{"compound": "titanium monosilicide (TiSi)", "space_group": "No. 65", "system": "ε_biax = -1.2% in the (100) plane", "method": "DFT-PBEsol", "lowest zone-centre optic mode frequency (negative when imaginary) [cm⁻¹]": 167.8}
{"compound": "La2GaAlSe6", "space_group": "C2/m", "method": "DFT (LDA)", "density [g/cm3]": 6.015, "mean nearest-neighbour distance [Å]": 2.560, "lattice parameter a [Å]": 11.38, "unit-cell parameter b [Å]": 6.793, "lattice constant c [Å]": 7.200, "β (conventional cell) [degrees]": 122.7}
{"compound": "Al₂InO₆Sc", "space_group": "No. 14", "system": "ε_biax = +0.5% in the (001) plane", "method": "DFT-PBE", "remark": "without LO-TO splitting", "highest Γ-point phonon frequency [cm⁻¹]": 766}
{"compound": "WMoS4", "system": "sheet, +3% biaxial strain in its plane", "method": "DFT-PBEsol", "strain energy Es [meV/atom]": 26.46, "avg. in-plane σ2D (tension > 0) [N/m]": 4.794}
{"compound": "ordered Si₀.₅Ge₀.₅", "space_group": "No. 12", "system": "ε_biax = +1.5% in the (100) plane", "method": "DFT-PBE", "remark": "doubtful", "CBM effective mass [m₀]": 0.11}
{"compound": "O₄TaTi", "space_group": "No. 65", "system": "ε_biax = +1% in the (100) plane", "method": "DFT-PBEsol", "total magnetic moment per atom [μB/atom]": 0.1}
{"compound": "ZnSiN2", "space_group": "R3m", "method": "PBE0", "calculated Eg (direct) [eV]": 2.736}
{"compound": "rocksalt cesium fluoride", "system": "ε_biax = +1% in the (001) plane", "method": "DFT-PBEsol", "lowest zone-centre optic mode frequency (negative when imaginary) [cm⁻¹]": 102.7}
{"compound": "S₄VZr", "space_group": "No. 7", "system": "opposite spins on successive (001) layers", "method": "DFT-PBEsol", "density [g/cm3]": 4.291, "mean nearest-neighbour distance [Å]": 2.394}
{"compound": "PbSi₂", "space_group": "No. 12", "method": "DFT-PBE", "minimum first-shell coordination distance d_min of Pb [Å]": 2.681, "longest Pb–X distance (X = first-shell neighbor) [Å]": 2.985}
{"compound": "Ge₃Pt₂", "space_group": "No. 62", "method": "DFT-r2SCAN", "density of electronic states g(E) within roughly 0.4 eV on either side of the Fermi level [states/eV per atom]": 0.263}
{"compound": "Ge₃W₅", "space_group": "No. 193", "method": "DFT-PBE", "heat of formation [eV/atom]": 0.3}
{"compound": "Fe₃Ni₂", "space_group": "No. 123", "system": "+2.4% biaxial strain in (001), no Poisson relaxation", "method": "DFT-PBE", "total magnetic moment per atom [μB/atom]": 1.9, "experiment": "unstrained Fe0.6Ni0.4 (alloy, Fm-3m): saturation moment per atom 1.82 μB"}
{"compound": "Al₂LaO₆Sc", "space_group": "No. 121", "method": "DFT-PBEsol", "calculated Eg (direct) [eV]": 3.064}
{"compound": "ordered Hf₀.₅Ti₀.₅O₂", "space_group": "No. 30", "system": "ε_biax = -1.2% in the (001) plane", "method": "DFT-PBE", "lattice parameter a [Å]": 5.016, "unit-cell parameter b [Å]": 4.731, "lattice constant c [Å]": 5.810, "density [g/cm3]": 6.994, "mean nearest-neighbour distance [Å]": 1.917, "minimum first-shell coordination distance d_min of O [Å]": 1.855, "experiment": "unstrained Hf0.5Ti0.5O2 (Pbcn): density 7.21 g/cm³"}
{"compound": "Ge₃Mo₂Si₅V₂", "space_group": "No. 38", "system": "in the unit cell of Nb₂Mo₂Ge₃Si₅", "method": "DFT-r2SCAN", "mean nearest-neighbour distance [Å]": 2.632, "average distance from the V site to its 10 nearest neighbors [Å]": 2.679}